First-principles data

GGA-PBEsol run on Sc2HfPt3 intermetallic (space group Immm) finished: lowest zone-centre optic mode frequency (negative when imaginary) = 67.34 cm^-1
PET-MAD-S 1.6 (machine-learned potential) run on strontium mercury silicide (SrHgSi) (space group P63/mmc) finished: lowest zone-centre optic mode frequency (negative when imaginary) = 49.91 cm^-1
GGA-PBEsol run on AlAg2BS4 (space group I-4) finished: lowest zone-centre optic mode frequency (negative when imaginary) = 35.18 cm^-1, average high-frequency dielectric constant = 7.043, static refractive index n(0) averaged over directions = 2.654, extraordinary minus ordinary refractive index = -0.102
MACE-MPA-0 (machine-learned potential) run on SmBi2O4Br (space group P4/mmm) finished: lowest zone-centre optic mode frequency (negative when imaginary) = 51.09 cm^-1